Computed values

Crystal, Symmetry, System, Functional, Remark, Result
CdTe (110), -, 9.4 Å thick, revPBE+D3(BJ), doubtful: it includes the strain energy of another functional's geometry, surface energy 0.4 J/m^2
monoclinic WMoO4Br4, Pm, "sheet, 2L", HSE06@PBE, -, theoretical E_g 2.2 eV